When Mn2Ni2RhBi4 in P42/m is calculated with r2SCAN meta-GGA, the magnetic moment is 1.00 μ_B/atom.
We ran r2SCAN meta-GGA on the Y₂Nd₃Ge₃ (101̄1) surface in P6₃/mcm, No. 193 and found that its surface energy per unit area is 1.08 J/m2.